Calculated properties

Ca2Ga3Al (space group Cm), (010) surface, 9.0 Å film by PBEsol → density of states within about 0.2 eV of the Fermi level 0.527 states/eV per atom